Simulation summary

Task: estimate the DFT-HSE06 result for Ta3Nb5 in P4/mmm (remark: doubtful: it includes the strain energy of another functional's geometry).
Answer: E$_{form}$ 0.00 eV/atom

Q: What does DFT-HSE06 give for BaCaAl4O8 in Pm?
A: The E$_{form}$ is -3.10 eV/atom.

Q: What does DFT-r2SCAN give for Y5IrZn4 in P4/mmm?
A: The E$_{form}$ is -0.51 eV/atom.

Task: estimate the SCAN+rVV10 result for orthorhombic CrMoFe in No. 65 (remark: doubtful: it includes the strain energy of another functional's geometry).
Answer: E$_{form}$ 0.17 eV/atom

Q: What does MS1 give for tetragonal YScSi in No. 139 (remark: doubtful: it includes the strain energy of another functional's geometry)?
A: The E$_{form}$ is -0.65 eV/atom.

Q: What does optB88-vdW give for CsRu2AsP in Cmcm (remark: doubtful: it includes the strain energy of another functional's geometry)?
A: The E$_{form}$ is -0.52 eV/atom.

Task: estimate the DFT-PBEsol result for cubic Mo$_4$CoGaSe$_8$ in No. 216.
Answer: E$_{form}$ -0.46 eV/atom

Q: What does DFT-HSE06 give for V2Ni10AsP in I4/mmm (remark: doubtful: it includes the strain energy of another functional's geometry)?
A: The E$_{form}$ is -0.28 eV/atom.

Q: What does DFT-PBEsol give for trigonal Hf$_2$NiCu$_3$Al$_2$ in No. 156?
A: The E$_{form}$ is -0.43 eV/atom.

Q: What does PBEsol+D3 give for a 2D form of orthorhombic Ga$_2$TeSe in No. 62 (1-layer)?
A: The E$_{form}$ is -0.36 eV/atom.

Task: estimate the PET-OMat-S (machine-learned potential) result for RbNa2Bi in Pmmn.
Answer: E$_{form}$ -0.36 eV/atom

Q: What does DFT-r2SCAN give for trigonal Co$_4$Pd$_3$Ni$_3$ in No. 156?
A: The E$_{form}$ is 0.07 eV/atom.